HSE06 hybrid DFT run on Ag2CdSnSe4 [Pm, monoclinic], indium-for-cadmium substitution, on 1 of 4 sublattice sites (remark: doubtful: it includes the strain energy of another functional's geometry) finished: substitution energy = -0.47 eV
PBEsol+SOC run on Na3HoCl6(010) slab [P2_1/c, monoclinic], 7.2 Å thick film finished: IP = 6.39 eV
DFT (PBEsol) run on Na3CrCl6 [P-31c, trigonal], selenium-for-chlorine substitution, on 1 of 24 sublattice sites finished: M_tot per cell = 11 μB, largest atomic spin magnetic moment = 2.746 μB
SOGGA run on SrMg2Ti2O7 [Imm2, orthorhombic], neutral oxygen self-interstitial, 24-atom host supercell, chemical potentials taken from the elemental phases (remark: doubtful: it includes the strain energy of another functional's geometry) finished: ΔE_f = 1.10 eV